Simulation summary

Crystal	Symmetry	Case	Functional	Remark	E_form [eV per atom]	experiment
theta-Al2Cu	I4/mcm	-	r2SCAN+D3(BJ)	doubtful: it includes the strain energy of another functional's geometry	-0.15	formation enthalpy = -40.2 kJ/mol (θ)
HfVTe4	P2/m	two-dimensional crystal, 1L	DFT (LDA)	doubtful: it includes the strain energy of another functional's geometry	-0.44	-
Ti2Sn2TeS3Se4	-	two-dimensional crystal	MACE-MPA-0 (machine-learned potential)	-	-0.69	-
TiPdSi2	P21/m	-	DFT-PBE	-	-0.50	-
TiMo	Cmmm	-	DFT-r2SCAN	doubtful: it includes the strain energy of another functional's geometry	-0.07	-
MgCdS2	P3m1	-	DFT-PBE	-	-1.02	-
Hf2NbTa2C5	Imm2	-	DFT-r2SCAN	-	-0.92	-
Ti12BCSi4	P-62m	-	PET-OMat-S (machine-learned potential)	-	-0.63	-
Mo2SiGe	P21	-	DFT-PBE	-	-0.23	-
GeSb2Se2Te2	R3m	two-dimensional crystal, 1L	rVV10	-	-0.12	-
LaIrSi3	I4mm	-	DFT-PBE	-	-0.86	-
Sn5S7Se3	P3m1	-	DFT (LDA)	doubtful: it includes the strain energy of another functional's geometry	-0.44	-